Calculated properties

r2SCAN run on PdTiMg (P4/nmm) finished: absolute value of eQV_zz/h at the titanium nucleus = 5.28 MHz, highest pure quadrupole resonance frequency of titanium = 1.13 MHz, EFG V_zz (Pd) = -4.43 ×10²¹ V/m², Pd quadrupolar asymmetry parameter η_Q = 0.00, absolute value of eQV_zz/h at the palladium nucleus = 70.8 MHz, highest pure quadrupole resonance frequency of palladium = 21.2 MHz
r²SCAN+U run on TlYPuCl6 (P-31c) finished: absolute value of eQV_zz/h at the chlorine nucleus = 7.27 MHz, highest pure quadrupole resonance frequency of chlorine = 3.85 MHz
r²SCAN+U+rVV10 run on RbVCl3 (P63/mmc) finished: absolute value of eQV_zz/h at the vanadium nucleus = 0.353 MHz, highest pure quadrupole resonance frequency of vanadium = 0.076 MHz, EFG V_zz (Cl) = -5.84 ×10²¹ V/m², Cl quadrupolar asymmetry parameter η_Q = 0.42, absolute value of eQV_zz/h at the chlorine nucleus = 11.5 MHz, highest pure quadrupole resonance frequency of chlorine = 5.94 MHz
r2SCAN run on Mg2Pd3Ga2 (C2/m) finished: absolute value of eQV_zz/h at the gallium nucleus = 21.6 MHz, highest pure quadrupole resonance frequency of gallium = 10.9 MHz
r²SCAN+U run on Ca2LaTi2O7 (I4/mmm) finished: absolute value of eQV_zz/h at the lanthanum nucleus = 7.18 MHz, highest pure quadrupole resonance frequency of lanthanum = 1.47 MHz, EFG V_zz (Ti) = 3.04 ×10²¹ V/m², Ti quadrupolar asymmetry parameter η_Q = 0.31, absolute value of eQV_zz/h at the titanium nucleus = 18.1 MHz, highest pure quadrupole resonance frequency of titanium = 3.85 MHz
r2SCAN run on Sn3Ru4Sc (I4/mmm) finished: absolute value of eQV_zz/h at the ruthenium nucleus = 10.0 MHz, highest pure quadrupole resonance frequency of ruthenium = 3.01 MHz
r2SCAN run on CuAgBa2S2F2 (P-4m2) finished: absolute value of eQV_zz/h at the sulfur nucleus = 1.63 MHz, highest pure quadrupole resonance frequency of sulfur = 0.872 MHz
r2SCAN run on GaNiMgSr (R3m) finished: absolute value of eQV_zz/h at the magnesium nucleus = 10.9 MHz, highest pure quadrupole resonance frequency of magnesium = 3.28 MHz, EFG V_zz (Ni) = 3.06 ×10²¹ V/m², Ni quadrupolar asymmetry parameter η_Q = 0.00, absolute value of eQV_zz/h at the nickel nucleus = 12.0 MHz, highest pure quadrupole resonance frequency of nickel = 5.99 MHz